Simulation summary

Crystal	Symmetry	Case	Functional	Result	experiment
Sr(OH)2·H2O	Pmc21	neutral H vacancy	r²SCAN+rVV10 with the RPA's correction	RPA-corrected hydrogen vacancy formation energy 2.66 eV	-
CaMo2O4	Fd-3m	u: 4.2, double counting: following, bands: r2scan, kelvin: 600	r²SCAN+DMFT at 600 K with U = 4.2 eV	smaller of the magnetic-ion shares of the valence and conduction band edge states in DMFT, taken as 0 when no gap exists or a wide band sets it 83 %	-
orthorhombic BMn2	Fddd	-	r²SCAN	volumetric mass density 7.29 g/cm³; E_compound − E_competing phases 37 meV atom⁻¹; atomisation energy per atom 4.49 eV atom⁻¹; electronic density of states at the Fermi level N(E_F) 0.22 per eV per atom	density = 7.19 g/cm³ (orthorhombic, FeCrB type, single crystal, X-ray diffraction)
KO3Sb(0001) slab	R-3	-	r²SCAN	surface energy σ 0.27 J/m²	-